Relaxed structures from a DFT study of the aqueous cleavage of the Si-O bond of Si(CH3)(OH)2-OSi(OH)3 (a cluster model of a low-k organosilicate) by water (helped by NH3); 3 further explicit waters

They can include metastable forms and fragments. Learned potentials proposed many of the starting structures.

The reactants' complex (1 C, 19 H, 1 N, 10 O and 2 Si atoms, singlet), relaxed in B3LYP-D4 in a continuum of water:
33
pbc="F F F"
C -0.817 -3.166 2.384
Si -1.068 -1.627 1.409
O -0.145 -0.426 2.089
O -2.657 -1.205 1.417
O -0.581 -1.832 -0.148
Si -0.089 -0.983 -1.478
O -0.417 -1.899 -2.817
O -0.764 0.465 -1.509
O 1.559 -0.956 -1.484
O -0.513 1.903 0.795
N 1.022 2.32 -2.286
O 2.24 2.379 0.3
O -3.293 0.41 -0.68
O 2.423 -0.253 1.052
H -1.34 -4.014 1.915
H -1.203 -3.048 3.409
H 0.254 -3.414 2.448
H -0.308 0.493 1.733
H -2.965 -0.603 0.688
H -1.32 -1.855 -3.164
H 0.405 2.24 0.728
H 1.977 -0.738 -0.62
H 1.612 1.99 -3.055
H -0.649 1.423 -0.065
H 0.602 3.216 -2.55
H 0.261 1.598 -2.066
H 1.598 2.443 -1.429
H 2.468 1.474 0.62
H 2.877 2.983 0.71
H -3.53 1.302 -0.388
H -2.366 0.493 -1.055
H 3.13 -0.713 1.528
H 1.596 -0.399 1.571

The products' complex (1 C, 19 H, 1 N, 10 O and 2 Si atoms, singlet), relaxed in B3LYP-D4 in a continuum of water:
33
pbc="F F F"
C 0.488 -1.124 -3.428
Si 0.261 -0.024 -1.965
O -1.157 -0.363 -1.232
O 1.534 -0.127 -0.915
O -1.576 0.662 1.044
Si -0.971 -0.08 2.319
O 0.409 0.585 2.917
O -0.629 -1.675 1.984
O -1.951 -0.03 3.659
O -1.834 -2.794 -0.189
N -0.473 2.926 0.167
O 1.739 -2.216 0.733
O 2.022 1.73 1.018
O 0.186 1.583 -2.385
H -0.367 -1.045 -4.118
H 1.404 -0.855 -3.979
H 0.578 -2.176 -3.109
H -1.345 0.061 -0.302
H 1.64 -0.945 -0.351
H 1.038 0.981 2.266
H -1.163 -2.113 1.273
H -2.831 -0.423 3.568
H -1.65 -1.981 -0.719
H -2.798 -2.883 -0.183
H 0.47 2.95 0.584
H -0.362 2.767 -0.847
H -0.97 3.803 0.342
H 2.496 -2.12 1.33
H 0.941 -2.044 1.292
H 2.97 1.816 1.196
H 1.941 1.09 0.267
H 0.953 1.983 -2.821
H -0.992 2.082 0.583

An intermediate (1 C, 19 H, 1 N, 10 O and 2 Si atoms, singlet), relaxed in B3LYP-D4 in a continuum of water:
33
pbc="F F F"
C 1.513 1.695 2.014
Si -0.03 0.874 1.308
O -0.435 0.006 2.841
O -1.522 1.683 1.307
O 0.118 -0.609 0.534
Si -0.627 -1.845 -0.193
O 0.359 -2.517 -1.319
O -0.971 -3.071 0.827
O -2.035 -1.325 -0.871
O -1.96 -2.107 3.128
N 2.37 0.4 -1.528
O 0.291 1.647 -0.347
O -1.268 0.864 -2.316
O 0.591 -0.779 -3.447
H 1.573 1.662 3.112
H 1.599 2.745 1.692
H 2.4 1.17 1.618
H -0.383 0.568 3.627
H -2.058 1.454 2.079
H 0.482 -1.998 -2.148
H -1.379 -2.804 1.695
H -1.945 -0.515 -1.429
H -2.887 -1.842 3.039
H -1.428 -1.254 3.06
H 3.133 1.018 -1.82
H 1.949 -0.06 -2.356
H -1.832 1.571 -2.661
H 0.368 2.61 -0.298
H 1.601 0.955 -1.036
H -0.142 -0.143 -3.255
H -0.711 1.266 -1.579
H 0.526 -1.005 -4.386
H 2.74 -0.315 -0.894
